Calculated properties

PBEsol gives monoclinic In$_{4}$N$_{3}$BrCl$_{2}$ (Cm) (remark: doubtful: the cell and its end members may not have kept one structure) a formation energy referenced to the Cm phases of In$_{4}$N$_{3}$Cl$_{3}$ and In$_{4}$N$_{3}$Br$_{3}$ of -1.053 meV atom⁻¹.
PBEsol predicts that monoclinic In$_{4}$N$_{3}$Br$_{2}$Cl (Cm) (remark: doubtful: the cell and its end members may not have kept one structure) has a formation energy referenced to the Cm phases of In$_{4}$N$_{3}$Cl$_{3}$ and In$_{4}$N$_{3}$Br$_{3}$ of -0.301 meV atom⁻¹.